According to GFN1-xTB (tight binding), ordered In₀.₂Ga₀.₄Al₀.₄P in Imm2 has a volume of 22.6 Å³/atom.